Simulation summary

1. InFe<sub>2</sub>Mn [#225]: HSE06 (remark: not the ground state) formation energy per atom 0.29 eV per atom
2. Al<sub>2</sub>Ga<sub>3</sub>InSb<sub>6</sub> [#156]: PBEsol formation energy per atom -0.09 eV per atom